formula; symmetry; case; method; remark; result; experiment
orthorhombic Mo₂C; -; (110) face, 3.7 Å thin film; HSE06; -; calculated band gap 0.00 eV; bulk Mo2C (alpha-Mo2C, orthorhombic, Pbcn): band gap 0 eV (a metal, no gap)
BiSF; Pnma, no. 62; free-standing 2D crystal, 3-layer-thick film; vdW-DF2; -; electron affinity 4.53 eV; -
CoTiRhSe4; Cm; (010) surface, 5.2 Å film; PBEsol; -; work function 4.95 eV; -
BaSrBi₄O₈; Cm, no. 8; -; r²SCAN+rVV10; doubtful: it includes the strain energy of another functional's geometry; formation energy -1.91 eV/atom; -
GeSi₃C₃Sn; Amm2, no. 38; -; PBEsol; -; volume 13.9 Å³/atom; -
PdCu₃; P6₃/mmc, no. 194; (0001) face, 8.4 Å thin film; HSE06; -; calculated band gap 0.00 eV; bulk PdCu3 (Fm-3m): band gap 0 eV (a metal, no gap)
famatinite-type In₃GaAs₄; -; neutral antisite In on the Ga sublattice, 32-atom supercell, elemental reference states; vdW-DF; doubtful: it includes the strain energy of another functional's geometry; formation energy 0.66 eV; -
CdIn₂SnAs₂P₂; Fmm2, no. 42; -; PBEsol; -; formation energy -0.14 eV/atom; -
La5Sn3Cl; P63/mcm; neutral Sn vacancy, 36-atom cell; HSE06; doubtful: the average over energy may be far from the value at the Fermi level itself, and can even change the other way; density of states within about 0.4 eV of the Fermi level 0.680 states/eV per atom; -
Mg₂Cd₄Se₅Te; P1, no. 1; P substitutional on Se (site 5 of 5), 1 in every 20 substituted; LDA; doubtful: it includes the strain energy of another functional's geometry; substitution energy 2.34 eV; -
HgZn2S3; R3m; -; WC; -; "calculated widest gap near the Fermi level 0.549 eV; calculated gap between filled and empty levels 0.549 eV"; -
Sc2ZnAl2; P4/mbm; -; SG4; doubtful: it includes the strain energy of another functional's geometry; formation energy -0.39 eV/atom; -
TaNbMo₂; P4/mmm, no. 123; (110) face, 6.8 Å thin film; r²SCAN+SOC; -; density of states within about 0.2 eV of the Fermi level 1.058 states/eV per atom; -
CrCo3Te4Br4; P1; -; r²SCAN+rVV10; doubtful; largest spin moment on one atom 3.271 μB; -
SnAs; R3m; sheet, 1 layer; PBEsol+D3; -; calculated smallest direct gap 1.256 eV; -
BaVO₃Cl; Pnma, no. 62; F substitutional on O (2-fold site), 1 in every 24 substituted; r²SCAN+D3(BJ)-ATM; -; calculated gap between filled and empty levels 0.628 eV; -